First-principles data

The (10-10) surface of Zn3SeTe2 (space group P63mc) (10.9 Å film) was studied in LDA, where its theoretical Eg (direct) equals 1.393 eV.

The (001) surface of RuAl12 (space group Im-3) (11.2 Å film) was studied in PBEsol, where its theoretical Eg equals 0.0 eV.

Within HSE06, triclinic Rb2Cd2OS2 (space group P-1, no. 2) is found to have an a-axis lattice constant of 13.09 Å, a unit-cell edge length b of 4.182 Å, a cell length c of 7.744 Å, a mass density of 4.379 g/cm³, an average nearest-neighbour interatomic distance of 2.490 Å and an average bond length from S to its 3 closest atoms of 2.610 Å.

Germanium incorporated on the indium sublattice (Ge_In) in L12 Pt3In (substitution level 1/8) was studied in HSE06, where its substitution energy E_sub equals 0.5 eV.

Within PBEsol, the tetragonal BaLa3 (110) surface (space group P4/mmm, no. 123) (t_film = 7.9 Å) is found to have an electronic DOS in a window of about ±0.2 eV centered on the Fermi energy of 1.751 states/eV per atom.

Within MACE-MPA-0 (machine-learned potential), a neutral copper-on-indium antisite (Cu_In) in cubic CuIn4AlO8 (space group F-43m, no. 216) (28-atom cell, chemical potentials of the pure elements) is found to have an energy of formation of 1.5 eV.

Within r2SCAN, a neutral vacant titanium site (Va_Ti) (site 1 of 4) in monoclinic Ti7CN6 (space group C2/m, no. 12) (periodic cell with 42 atoms) is found to have a mean outward NN displacement Δr around the defect of 0.077 Å and a largest displacement magnitude among host-lattice atoms of 0.112 Å.

Within r2SCAN+rVV10, a neutral vacant rhodium site (Va_Rh) (next to 7 Al and 1 Ti) in orthorhombic TiRh6Al5 (space group Cmmm, no. 65) (periodic cell with 36 atoms) is found to have an electronic DOS in a window of about ±0.4 eV centered on the Fermi energy of 0.344 states/eV per atom.

tetragonal Mg5AgIn4 (space group P4/mmm, no. 123) was studied in PET-OMat-S (machine-learned potential), where its G_VRH equals 14.16 GPa, its VRH Young's modulus equals 38.42 GPa, its elastic constant C11 equals 60.47 GPa, its elastic constant C12 equals 39.44 GPa, its elastic constant C13 equals 33.36 GPa and its elastic constant C33 equals 70.05 GPa.

The (001) surface of YFeF6 (space group Fm-3m) (12.3 Å film) was studied in HSE06, where its ionization potential (IP) equals 9.5 eV.

Within PBEsol, a neutral vacant tantalum site (Va_Ta) in trigonal Ti6Ta2Mo (space group P-3, no. 147) (27-atom cell, chemical potentials of the pure elements) is found to have an energy of formation of 1.4 eV.

Co3Ag2Cu3 (space group P3m1) was studied in EAM (force field), where its elastic constant C44 equals 31.02 GPa and its Hill-averaged Poisson ratio equals 0.368.

Within HSE06, As substituting for S (site 3 of 4) in Ca2GeS4 (space group P21) (1 in 16) is found to have a theoretical largest eigenvalue gap in the neighborhood of the Fermi level of 1.516 eV, a theoretical ε(lowest unoccupied) − ε(highest occupied) of 1.516 eV, a cell spin magnetic moment of 1 μB and a highest spin moment of any atom of 0.397 μB.

Sulfur incorporated on the iodine sublattice (S_I) (site 2 of 2) in tetragonal Na5BrI4 (space group I4/mmm, no. 139) (substitution level 1/12) was studied in r2SCAN, where its substitution energy E_sub equals 2.5 eV.

Within r2SCAN+SOC, TaNb3Mo4 (space group Pmmm) is found to have an electronic DOS in a window of about ±0.4 eV centered on the Fermi energy of 0.689 states/eV per atom.

Within HSE06, a neutral vacant titanium site (Va_Ti) (site 3 of 3) in rhombohedral ZrTi3NbN5 (space group R3m, no. 160) (40-atom cell, chemical potentials of the pure elements) (remark: doubtful: it includes the strain energy of another functional's geometry) is found to have an energy of formation of 2.9 eV.

Within rev-vdW-DF2, titanium incorporated on the arsenic sublattice (Ti_As) in cubic Fr2NaAsBr6 (space group Fm-3m, no. 225) (substitution level 1/4) (remark: doubtful: it includes the strain energy of another functional's geometry) is found to have a substitution energy E_sub of -3.1 eV.

cubic Y3AlN (space group Pm-3m, no. 221) was studied in r2SCAN, where its electronic DOS in a window of about ±0.4 eV centered on the Fermi energy equals 0.380 states/eV per atom.

Within LDA, the (0001) surface of Co3Ga2Al2 (space group R-3m) (19.2 Å film) is found to have an electronic DOS in a window of about ±0.2 eV centered on the Fermi energy of 0.739 states/eV per atom.

orthorhombic Sr2Pd2Au2As2BiSb (space group Imma, no. 74) was studied in PBEsol, where its atomic volume equals 23 A^3/atom.

HfTi2Te6 (space group P-31m) was studied in rev-vdW-DF2, where its formation enthalpy equals -0.7 eV atom⁻¹.

the tetragonal CaAgAsO4 (100) surface (space group I-4, no. 82) (t_film = 11.1 Å) was studied in vdW-DF2, where its ionization potential (IP) equals 5.9 eV.

Within r2SCAN+rVV10, a neutral S vacancy (site 1 of 5) in W3MoS5Te3 (space group P3m1) (36-atom cell) (remark: doubtful) is found to have a cell spin magnetic moment of 0.211 μB and a highest spin moment of any atom of 0.035 μB.

Within PBEsol, orthorhombic CaScNi2Al4 (space group Amm2, no. 38) is found to have an atomic volume of 17 A^3/atom.